Q: What does ωB97X-D3(BJ) give for the protolytic elimination of HF from TaF5 + PH3 to form Ta(PH2)F4 in the gas phase?
A: The new Ta–P bond length in the first product is 2.49 Å, the Ta-P Mayer BO (bond formed, product 1) is 1.12, the Hirshfeld stockholder charge on the first product's tantalum atom is 0.87 e, the H-F distance (new bond, second product) is 0.93 Å and the second-product Mayer bond order for the newly created H–F bond is 0.97.